DFT results

HfTaW<sub>2</sub>Si<sub>2</sub> (1 1 0) (space group Fmm2, #42), 8.7-Å-thick slab
functional: r²SCAN+SOC
E<sub>vac</sub> − E<sub>F</sub>: 4.05 eV